Simulation summary

[r2SCAN+rVV10] t-ZrO2 (001) slab in vacuum (P42/nmc, 12 cation layers), Miller indices referred to a 3.6 × 3.6 × 5.2 Å cell, clean surface (remark: not checked against measurements): distance between cation planes 1 and 2, counting inward from the surface (average of top and bottom faces) = 2.647 Å, distance between cation planes 2 and 3, counting inward from the surface (average of top and bottom faces) = 2.627 Å, distance between cation planes 3 and 4, counting inward from the surface (average of top and bottom faces) = 2.613 Å, distance between cation planes 4 and 5, counting inward from the surface (average of top and bottom faces) = 2.610 Å, distance between cation planes 5 and 6, counting inward from the surface (average of top and bottom faces) = 2.607 Å, distance between cation planes 6 and 7, counting inward from the surface (average of top and bottom faces) = 2.608 Å
[r2SCAN+rVV10] a free-standing (100) film of 6 cation layers cut from non-polar orthorhombic (Pbcn) Hf0.5Zr0.5O2, indexed on a 4.9 × 5.7 × 5.2 Å cell, Hf and Zr in alternate planes, at -1.5% biaxial strain, bare (remark: not checked against measurements; it may have no barrier to the lower form; only metastable): cation sublattice layer spacing L1–L2 (L1 at the face with the higher vacuum level E_vac) = 2.501 Å, cation sublattice layer spacing L2–L3 (L1 at the face with the higher vacuum level E_vac) = 2.525 Å, cation sublattice layer spacing L3–L4 (L1 at the face with the higher vacuum level E_vac) = 2.471 Å, cation sublattice layer spacing L4–L5 (L1 at the face with the higher vacuum level E_vac) = 2.590 Å, cation sublattice layer spacing L5–L6 (L1 at the face with the higher vacuum level E_vac) = 2.215 Å